AlB4N3P2 in R3m was studied in PBEsol, where its elastic stiffness constant C44 equals 143.3 GPa, its ν (Hill average) equals 0.227, its empirically predicted hardness H_V equals 21.94 GPa, its isotropic aggregate V_P equals 11.36 km s⁻¹, its speed of sound (shear waves, polycrystal) equals 6.756 km s⁻¹ and its θ_D^el equals 1067 K.
Within PET-OMAD-S (machine-learned potential), YPt4CuGa2 in P4/mmm is found to have an elastic stiffness constant C44 of 52.65 GPa, a ν (Hill average) of 0.369, an isotropic aggregate V_P of 3.993 km s⁻¹, a speed of sound (shear waves, polycrystal) of 1.817 km s⁻¹ and a θ_D^el of 244.9 K.
Hg6SSe5 in P3m1 was studied in PBEsol, where its elastic stiffness constant C44 equals 11.87 GPa, its ν (Hill average) equals 0.377, its isotropic aggregate V_P equals 2.981 km s⁻¹, its speed of sound (shear waves, polycrystal) equals 1.326 km s⁻¹ and its θ_D^el equals 146.3 K.
Within PBEsol, Au3Nb4 in P6/mmm is found to have an elastic stiffness constant C44 of 79.13 GPa, a ν (Hill average) of 0.336, an isotropic aggregate V_P of 4.787 km s⁻¹, a speed of sound (shear waves, polycrystal) of 2.382 km s⁻¹ and a θ_D^el of 306.9 K.
Within PET-OMat-S (machine-learned potential), Zr4CN3 in P-3m1 is found to have an elastic stiffness constant C44 of 114.1 GPa, a ν (Hill average) of 0.244, an isotropic aggregate V_P of 7.681 km s⁻¹, a speed of sound (shear waves, polycrystal) of 4.470 km s⁻¹ and a θ_D^el of 638.0 K.
Within MACE-MPA-0 (machine-learned potential), TlSrNaCl6 in P312 is found to have an elastic stiffness constant C44 of 2.74 GPa, a ν (Hill average) of 0.357, an isotropic aggregate V_P of 2.543 km s⁻¹, a speed of sound (shear waves, polycrystal) of 1.200 km s⁻¹ and a θ_D^el of 128.0 K.
Cu2MgSe2 in R-3m was studied in PET-OMAD-S (machine-learned potential), where its elastic stiffness constant C44 equals 22.88 GPa, its ν (Hill average) equals 0.321, its isotropic aggregate V_P equals 4.367 km s⁻¹, its speed of sound (shear waves, polycrystal) equals 2.241 km s⁻¹ and its θ_D^el equals 287.1 K.
Within MACE-MPA-0 (machine-learned potential), NiSrP in P-6m2 is found to have an elastic stiffness constant C44 of 37.73 GPa, a ν (Hill average) of 0.248, an isotropic aggregate V_P of 5.159 km s⁻¹, a speed of sound (shear waves, polycrystal) of 2.988 km s⁻¹ and a θ_D^el of 363.3 K.
Within MACE-MPA-0 (machine-learned potential), CdPtW in P4/nmm is found to have an elastic stiffness constant C44 of 9.53 GPa, a ν (Hill average) of 0.401, an isotropic aggregate V_P of 3.366 km s⁻¹, a speed of sound (shear waves, polycrystal) of 1.371 km s⁻¹ and a θ_D^el of 179.5 K.
Within SevenNet-l3i5 (machine-learned potential), LiSr2O2Br in R-3m is found to have an elastic stiffness constant C44 of 13.34 GPa, a ν (Hill average) of 0.323, an isotropic aggregate V_P of 4.497 km s⁻¹, a speed of sound (shear waves, polycrystal) of 2.300 km s⁻¹ and a θ_D^el of 270.8 K.
KIBr2 in P6_3/mmc was studied in BEEF-vdW, where its elastic stiffness constant C44 equals -0.53 GPa.
Hg2Cd2Se3Te in P3m1 was studied in LDA, where its elastic stiffness constant C44 equals 12.33 GPa, its ν (Hill average) equals 0.374, its isotropic aggregate V_P equals 3.205 km s⁻¹, its speed of sound (shear waves, polycrystal) equals 1.439 km s⁻¹ and its θ_D^el equals 156.8 K.
Zn6S3SeTe2 in P3m1 was studied in Stillinger-Weber (force field), where its elastic stiffness constant C44 equals 26.93 GPa, its ν (Hill average) equals 0.341, its isotropic aggregate V_P equals 5.487 km s⁻¹, its speed of sound (shear waves, polycrystal) equals 2.693 km s⁻¹ and its θ_D^el equals 315.3 K.
Al2MgSe4 in P-42m was studied in PET-OMat-S+D3(BJ) (machine-learned potential), where its elastic stiffness constant C44 equals 20.76 GPa, its ν (Hill average) equals 0.311, its isotropic aggregate V_P equals 4.276 km s⁻¹, its speed of sound (shear waves, polycrystal) equals 2.238 km s⁻¹ and its θ_D^el equals 256.3 K.
Within MACE-MPA-0 (machine-learned potential), Cu2AgPd3 in P-3m1 is found to have an elastic stiffness constant C44 of 41.71 GPa, a ν (Hill average) of 0.337, an isotropic aggregate V_P of 4.421 km s⁻¹, a speed of sound (shear waves, polycrystal) of 2.194 km s⁻¹ and a θ_D^el of 298.6 K.
Within PBEsol, Sr4S3Se in Pm-3m is found to have an elastic stiffness constant C44 of 24.85 GPa, a ν (Hill average) of 0.233, an isotropic aggregate V_P of 4.889 km s⁻¹, a speed of sound (shear waves, polycrystal) of 2.884 km s⁻¹ and a θ_D^el of 315.6 K.
NiCo5 in P4/mmm was studied in MEAM (force field), where its elastic stiffness constant C44 equals 105.5 GPa, its ν (Hill average) equals 0.306, its isotropic aggregate V_P equals 5.963 km s⁻¹, its speed of sound (shear waves, polycrystal) equals 3.151 km s⁻¹ and its θ_D^el equals 471.0 K.
Sc2LaNSe2 in P-3m1 was studied in MACE-MPA-0 (machine-learned potential), where its elastic stiffness constant C44 equals 68.06 GPa, its ν (Hill average) equals 0.250, its isotropic aggregate V_P equals 5.316 km s⁻¹, its speed of sound (shear waves, polycrystal) equals 3.069 km s⁻¹ and its θ_D^el equals 377.6 K.
TiAg3LiSe4 in P-43m was studied in PBEsol, where its elastic stiffness constant C44 equals 10.13 GPa, its ν (Hill average) equals 0.336, its isotropic aggregate V_P equals 3.160 km s⁻¹, its speed of sound (shear waves, polycrystal) equals 1.569 km s⁻¹ and its θ_D^el equals 180.7 K.
SnNiIn in F-43m was studied in r2SCAN, where its elastic stiffness constant C44 equals 42.15 GPa, its ν (Hill average) equals 0.298, its isotropic aggregate V_P equals 4.349 km s⁻¹, its speed of sound (shear waves, polycrystal) equals 2.331 km s⁻¹ and its θ_D^el equals 287.5 K.
Within PET-OMat-S (machine-learned potential), SnGe5Se5Te in P3m1 is found to have an elastic stiffness constant C44 of 24.24 GPa, a ν (Hill average) of 0.255, an isotropic aggregate V_P of 3.236 km s⁻¹, a speed of sound (shear waves, polycrystal) of 1.855 km s⁻¹ and a θ_D^el of 208.8 K.
Within PET-OMat-S (machine-learned potential), ZrNbBi in I4/mmm is found to have an elastic stiffness constant C44 of 2.59 GPa and a ν (Hill average) of 0.428.
Within SevenNet-l3i5 (machine-learned potential), Zn2RuGe in P6_3/mmc (remark: doubtful: it relaxed to a cell whose proportions differ from the given one's by over 8%) is found to have an elastic stiffness constant C44 of 31.23 GPa, a ν (Hill average) of 0.383, an isotropic aggregate V_P of 4.660 km s⁻¹, a speed of sound (shear waves, polycrystal) of 2.032 km s⁻¹ and a θ_D^el of 277.0 K.
Sc2MgSi2 in P4/mbm was studied in MACE-MPA-0 (machine-learned potential), where its elastic stiffness constant C44 equals 81.44 GPa, its ν (Hill average) equals 0.203, its isotropic aggregate V_P equals 7.777 km s⁻¹, its speed of sound (shear waves, polycrystal) equals 4.746 km s⁻¹ and its θ_D^el equals 588.1 K.